Computed values

ScSbSe2Te, nanosheet
functional: GGA-PBEsol
remark: doubtful
ionization potential: 4.7 eV

BiInSb2Te6, nanosheet
functional: LDA
remark: doubtful
ionization potential: 5.2 eV

ordered MoS1.5Se0.5, nanosheet
functional: GGA-PBE
remark: doubtful
ionization potential: 5.3 eV

WRe2S6, nanosheet
functional: revPBE
ionization potential: 4.5 eV

GaTe (gallium(II) telluride), nanosheet
functional: GGA-PBE
ionization potential: 4.9 eV

GeSSe, sheet, on the lattice of SnSSe
functional: HSE06@PBE
remark: doubtful
ionization potential: 6.7 eV

InS (indium monosulfide), nanosheet, in-plane uniaxial ε = +3.2%, ⊥ shortest lattice translation, other dimensions kept constant
functional: HSE06+D3(BJ)-ATM
ionization potential: 6.9 eV

Bi2Te2Se, nanosheet, ε_biax = -2% in plane
functional: GGA-PBEsol
ionization potential: 5.2 eV